1. ZnSO4·H2O (C2/c): hybrid DFT (HSE06) computed band gap 6.63 eV
2. TaAc2LiO6 (R-3): DFT (r2SCAN) average volume per atom 13.3 A^3/atom
3. B-doped diamond (C) with a dopant concentration of 10^20.05 cm⁻³, annealed at 600 °C after growth at 800 °C and a hydrogen pressure of 10^−1 bar: our DFT code (r2SCAN) (remark: hydrogen from H2 or its compound with the anion, whichever gives it the lower chemical potential; in holes, at the solubility limit) log10 of the doping limit in cm⁻³ 17.08
4. SrCsI3 (Pm-3m): hybrid DFT (HSE06) computed band gap 4.66 eV
5. AlGaS3 (R-3m): HSE06+D3 computed band gap 2.72 eV
6. CH3|Ge4|H with 11.5×10¹² holes per cm²: Quantum ESPRESSO (PBE, charged gate) VG 0.119 V, capacitance-equivalent SiO₂ thickness 1.71 nm
7. K5GdO4 (Pmmn), interstitial O: DFT (r2SCAN) binding energy for single-O insertion 0.62 eV, ΔV_rel(O_i) 5.1 Å³, difference in total cell magnetic moment (with minus without one interstitial O atom) 0.00 Bohr magnetons
8. Ni4MgTb (F-43m): DFT (r2SCAN) (remark: 4f levels left out) computed band gap 0.00 eV